Simulation summary

Crystal, Space group, Theory, Average volume per atom [Å^3/atom]
Ca2O6RuTi, "P4/mmm, #123", DFT (PBE), 11.8